DFT results

crystal  symmetry  functional  cell volume per atom [Å³/atom]
LuSbTe  P4/nmm  r2SCAN+rVV10  26.7
MoNbO<sub>6</sub>Sr<sub>2</sub>  P2<sub>1</sub>/c  r2SCAN meta-GGA  12.9
F<sub>6</sub>ThV  Fm-3m  r2SCAN+U  20.0
AlCu<sub>2</sub>Li<sub>5</sub>  P4mm  DFT (PBE)  15.9